| crystal | case | method | remark | E_final − [E(isolated neutral passivated site) + E(H2O, gas)] [eV] |
|---|---|---|---|---|
| Ge DB backed by three Ge atoms near the Ge(001)/GeO2 interface | 1.5 Å into the Ge from interface 2, total charge 0, reaction: Ge-H + H2O → Ge-OH + H2 | RPBE | one path at one site in one model; the products have a lower arrangement; not checked against measurements | 0.85 |
| AsGaIn≡As• centre near the interface of Al2O3 on As-terminated In0.5Ga0.5As(001) | 1.4 Å into the In0.5Ga0.5As from interface 2, the lower As-terminated (001) face of In0.5Ga0.5As against Al2O3, total charge 0, reaction: As-H + H2O → As-OH + H2 | r2SCAN meta-GGA | one path at one site in one model; an end point may not be fully relaxed; may include a change elsewhere in the stack; not checked against measurements | 0.44 |
| Si dangling bond with mixed Ge/O/Si backbonding near the interface of a HfO2/SiO2 stack on Si0.5Ge0.5(001) pseudomorphic to Si | 0.4 Å into the Si0.5Ge0.5 from interface 4, the lower (001) face of Si0.5Ge0.5 against SiO2, total charge 0, reaction: Si-H + H2O → Si-OH + H2 | r2SCAN meta-GGA | one path at one site in one model; the products have a lower arrangement; not checked against measurements | -0.41 |